Relaxed structures from a DFT study of the reaction RuCl4* → RuCl3* + Cl* on Ru/Si-terminated CsCl-type RuSi(110) precovered with 14.4 Si per nm²

They can include metastable forms and reference structures, such as a clean host or a free molecule. Learned potentials proposed many of the starting structures, and made any amorphous part.

A slab (Ru32Si46), relaxed in rev-vdW-DF2 with the first 32 atoms held:
78
Lattice="10.1525 0 0 -3.3842 9.5719 0 0 0 27.5" pbc="T T F"
Ru 0.846 1.196 6
Si 3.384 1.196 6
Ru 5.922 1.196 6
Si 8.46 1.196 6
Si 0 3.59 6
Ru 2.538 3.59 6
Si 5.076 3.59 6
Ru 7.614 3.59 6
Ru -0.846 5.982 6
Si 1.692 5.982 6
Ru 4.23 5.982 6
Si 6.768 5.982 6
Si -1.692 8.375 6
Ru 0.846 8.375 6
Si 3.384 8.375 6
Ru 5.922 8.375 6
Si 0 0 8.072
Ru 2.538 0 8.072
Si 5.076 0 8.072
Ru 7.614 0 8.072
Ru -0.846 2.393 8.072
Si 1.692 2.393 8.072
Ru 4.23 2.393 8.072
Si 6.768 2.393 8.072
Si -1.692 4.786 8.072
Ru 0.846 4.786 8.072
Si 3.384 4.786 8.072
Ru 5.922 4.786 8.072
Ru -2.538 7.179 8.072
Si 0 7.179 8.072
Ru 2.538 7.179 8.072
Si 5.076 7.179 8.072
Si 3.412 1.228 10.136
Ru 2.536 3.591 10.143
Si 5.086 3.613 10.133
Ru 7.607 3.584 10.124
Si 6.795 6.013 10.132
Si -1.683 8.399 10.132
Ru 0.837 8.371 10.124
Ru 5.921 8.377 10.139
Si 8.437 1.15 10.168
Ru 0.847 1.192 10.152
Ru 5.912 1.188 10.153
Si -0.023 3.545 10.168
Si 1.668 5.936 10.169
Ru -0.856 5.974 10.154
Ru 4.23 5.978 10.15
Si 3.361 8.33 10.163
Si 6.731 2.43 12.129
Si -0.042 7.222 12.129
Si 0.027 0.016 12.226
Ru 2.615 0.114 12.208
Ru 9.145 2.256 12.217
Si 1.715 2.365 12.167
Ru 4.297 2.52 12.232
Ru 0.76 4.611 12.234
Si -1.67 4.742 12.174
Si 3.417 4.804 12.236
Ru 5.999 4.903 12.204
Ru 2.376 7.045 12.212
Si 5.096 7.15 12.17
Ru -2.477 7.304 12.228
Ru 4.143 9.392 12.224
Si 1.713 9.527 12.172
Si 3.992 0.912 14.293
Si 7.368 5.704 14.282
Si 7.699 1.992 14.387
Si 1.102 3.15 14.433
Si 6.003 3.731 14.403
Si 0.922 6.75 14.376
Si 4.483 7.941 14.439
Si -0.753 8.512 14.414
Si 6.302 0.11 14.453
Si -0.219 1.197 14.462
Si 3.621 3.357 14.528
Si -0.481 4.876 14.466
Si 3.166 5.983 14.462
Si 7.011 8.162 14.52
